Formula & Symmetry & Theory & Result \\
\hline
Cs₂Fe₂TiO₅ & P4̄2₁m & r²SCAN+U & largest atomic moment 3.22 μB; magnetisation 0.00 T; lead of parallel spins over the best other order -44 meV per magnetic atom \\
iron aluminate (FeAl₂O₄) & I4₁/amd & r²SCAN+U & largest atomic moment 3.32 μB; magnetisation 0.00 T; lead of parallel spins over the best other order -15 meV per magnetic atom \\
Sr₄SnRu₃O₁₂ & P2₁/c & r²SCAN & largest atomic moment 1.13 μB; magnetisation 0.28 T; size of the spin polarisation at Fermi level 100 %; lead of parallel spins over the best other order 43 meV per magnetic atom \\
Bi₂CoCrO₆ & R3 & r²SCAN & largest atomic moment 2.37 μB; magnetisation 0.30 T; lead of parallel spins over the best other order 28 meV per magnetic atom \\